Crystal, Symmetry, System, Theory, Substitution energy E_sub [eV]
Sn8Ge7Si, #1, "As incorporated on the Sn sublattice (site 3 of 8), sublattice concentration 1/16", SevenNet-l3i5 (machine-learned potential), 0.3